DFT results

Formula, System, Theory, Remark, Stable charge state q at EF = EV (Si0.5Ge0.5) [e], Stable charge q at the Si0.5Ge0.5 conduction-band edge Fermi level position [e]
germanium vacancy (V_Ge) near the interface of SiO2 with (001)-oriented Si0.5Ge0.5 biaxially strained to match silicon, "Si0.5Ge0.5 side of interface 2, d = 4.9 Å, NN = 2 Ge + 2 Si", DFT-HSE06, one site in one model; shallow levels aren't counted; a nearby site is lower; a lower state of another sort isn't counted; the defect moves or rebonds away from this site, 0.00, -2
Ge vacancy with added 3 H near the interface of pseudomorphic Si0.5Ge0.5 on Si(001), "located in Si0.5Ge0.5, interface 1 at a distance of 3.5 Å", TASK, one site in one model; shallow levels aren't counted, 0.00, -1